DFT results

Formula, Space group, Method, Lowest q = 0 optical phonon frequency ν_opt (minus sign if imaginary) [cm-1]
GeSeTe, P3m1, DFT (LDA), 73.07
CaAuAs, P-6m2, DFT-PBEsol, 17.77